We ran DFT (PBE) on Li6NBr3 (C2/m, monoclinic) and found that its relative energy vs. the I4/m polymorph is -6.29 meV per atom.
When PbZrO3 (P4mm) is calculated with DFT (PBEsol) (remark: doubtful: it includes the strain energy of another functional's geometry), the relative energy vs. the I4/m polymorph is -56.05 meV per atom.
We ran revPBE+U on MoMgPb2O6 (C2/m, monoclinic) and found that its relative energy vs. the I4/m polymorph is -2.51 meV per atom.
We ran LDA (VWN) on cubic lead(II) titanate (optimized from Pm-3m input geometry) (remark: doubtful: it includes the strain energy of another functional's geometry) and found that its relative energy vs. the I4/m polymorph is -15.35 meV per atom.
When NiO2 (R-3m) (started as C2/m) is calculated with PBE+D3(BJ), the relative energy vs. the I4/m polymorph is -45.41 meV per atom.
We ran PET-OMat-S (machine-learned potential) on WCdSr2O6 (Pmmn, orthorhombic) and found that its relative energy vs. the I4/m polymorph is 54.48 meV per atom.
We ran r2SCAN+D3(BJ)-ATM on niobium(V) chloride (Cmcm, orthorhombic) and found that its relative energy vs. the I4/m polymorph is 373.8 meV per atom.